Calculated properties

fcc Rh (100) on top of sillenite Bi12GeO20 (100) by r2SCAN+rVV10 with HSE06 band edges (remark: this method failed a lab check: a barrier's change between two metals on one substrate) -> electron barrier height 0.92 eV
triclinic Sc11Nb3O24 (P1, no. 1), Cl replacing O, 1a (0.47, 0.15, 0.01), allowed μi giving the lowest defect ΔHf by r2SCAN with HSE06 band edges (remark: further charges may be stable) -> formation energy E_f of the defect with charge +1 for a Fermi level at the top of the valence band -1.80 eV
monoclinic Ba4RhSb (C2/c, no. 15) by r2SCAN -> electric field gradient Vzz at Rh 6.35 ×10²¹ V/m², η of the EFG at Rh 0.04, electric field gradient Vzz at Sb 6.05 ×10²¹ V/m², η of the EFG at Sb 0.78, Sb quadrupolar coupling constant CQ (absolute value) 79.5 MHz, frequency of the uppermost Sb NQR line 21.8 MHz
tetragonal Na2Ca2F7 (P-4m2, no. 115) by r2SCAN shifted to the HSE06 gap -> direct absorption coefficient at 589 nm 9.4 per μm
monoclinic Ba2TiOF6 (Cc, no. 9), vacancy on the F sublattice, on the 4a site, fractional coordinates 0.32, 0.46, 0.05 by DD-RSH-CAM (remark: further charges may be stable) -> transition level ε(1+/0) measured down from the CBM 2.64 eV
trigonal Sc8Au2C3N3 (P-3m1, no. 164) by r2SCAN -> electric field gradient Vzz at Au 17.0 ×10²¹ V/m², η of the EFG at Au 0.00, Au quadrupolar coupling constant CQ (absolute value) 225 MHz, frequency of the uppermost Au NQR line 113 MHz
interface between Pb (111) and BaO-ended BaTiO3 (001) by r2SCAN+rVV10 -> equilibrium interfacial distance d0 3.49 angstrom
cubic double perovskite Pb2ScTaO6, valence-band holes by HSE06 + spin-orbit coupling -> 900 K Seebeck coefficient when doped to 1e+18 carriers per cubic centimeter 680 μV/K, 900 K Seebeck coefficient when doped to 1e+19 carriers per cubic centimeter 483 μV/K, 900 K Seebeck coefficient when doped to 1e+20 carriers per cubic centimeter 292 μV/K, 900 K Seebeck coefficient when doped to 1e+21 carriers per cubic centimeter 150 μV/K
trigonal SrZn2As2 (P-3m1, no. 164), As on the Zn site by HSE06 (remark: further charges may be stable) -> transition level ε(1+/1-) measured from the VBM 0.64 eV, transition level ε(1+/1-) measured down from the CBM 0.50 eV
PrMn4Al8 (I4/mmm) by r2SCAN (remark: With all its spins parallel, the crystal lies 4.7 meV per spin above this order in r2SCAN, which is far less than in the model. So its spins don't follow the model, and none of these values can be relied on) -> Néel temperature TN with the 4f magnetic moments neglected 542 K, mean-field transition temperature TMF without 4f moments 805 K, Weiss constant θ without 4f-electron moments -657 K, spin wave (SW) bandwidth WSW 253 meV, maximum spin wave speed c_max 82 km/s
KBa2CeF8 (I-4m2) by r2SCAN+U shifted to the HSE06 gap -> absorption threshold for vertical transitions at α = 1 μm⁻¹ 6.42 eV, theoretical optical absorption onset relative to Eg 1.64 eV, absorption threshold for vertical transitions at α = 10 μm⁻¹ 10.10 eV, direct absorption coefficient at 589 nm 0.00 per μm, ideal PCE at 0.5 μm absorber thickness (direct transitions only) 0.0 %
Fd-3m C(110) on Aea2 Si2CN4(100) by r2SCAN+rVV10 with HSE06 band edges (remark: this method missed its lab check) -> conduction band offset Ec(C) − Ec(Si2CN4) 1.00 eV
monoclinic TaVO5 (P21/c, no. 14), H interstitial by DD-RSH-CAM (remark: further charges may be stable) -> transition level ε(1+/0) measured from the VBM 3.32 eV, transition level ε(1+/0) measured down from the CBM 1.81 eV
AuSc6Se5 (C2/m), 197Au Mössbauer spectrum by r2SCAN -> electric quadrupole splitting at the gold nucleus 0.34 mm/s, electric field gradient Vzz at Au 2.85 ×10²¹ V/m², η of the EFG at Au 0.84
monoclinic La6CAs2 (P21/c, no. 14) by r2SCAN+rVV10 -> ρλ along the worst axis 89.4 ×10⁻¹⁶ Ω m²
monoclinic BaMo3O10 (P21/c, no. 14), La replacing Ba, under the most favorable growth conditions for the defect by r2SCAN with HSE06 band edges (remark: further charges may be stable) -> formation energy for EF in the middle of the band gap -0.25 eV